Computed values

formula	method	remark	barrier height ΦBn [eV]	barrier height ΦBp [eV]
tetragonal MnIr(110)/orthorhombic Sb₂S₃(100) interface	r2SCAN+rVV10 with HSE06 band edges	this method failed a lab check: a barrier's change between two metals on one substrate	1.38	0.402
fcc Pt(111)/trigonal AlPO₄(0001) interface, lattice match 3	r2SCAN+rVV10 with HSE06 band edges	this method failed a lab check: a barrier's change between two metals on one substrate	4.02	3.82
Mg/Ga₂AsSb(110) Schottky contact	r2SCAN with HSE06 band edges	this method failed a lab check: a barrier's change between two contacts on one III–V crystal; this method failed a lab check: a barrier's change between two nitrides or other such compounds on Si or Ge	0.0638	0.348
Zn on SiGe(110)	r2SCAN with HSE06 band edges	-	0.702	0.333
monolayer GaTe/Tl(0001) interface	r2SCAN+rVV10 with HSE06 band edges	this method failed a lab check: a barrier's change between two contacts, against spectra	0.358	1.76
trigonal Ti₃O(10-11)/tetragonal RbAlF₄(001) interface	r2SCAN+rVV10 with HSE06 band edges	this method failed a lab check: a barrier's change between two metals on one substrate	1.51	8.15
TiGe₂/ZnTe(110) Schottky contact	r2SCAN with HSE06 band edges	this method failed a lab check: a barrier's change between two contacts on one III–V crystal; this method failed a lab check: a barrier's change between two nitrides or other such compounds on Si or Ge	1.03	0.930
Cu/CdZnTe₂(001) Schottky contact	r2SCAN with HSE06 band edges	this method failed a lab check: a barrier's change between two contacts on one III–V crystal; this method failed a lab check: a barrier's change between two nitrides or other such compounds on Si or Ge	0.541	0.936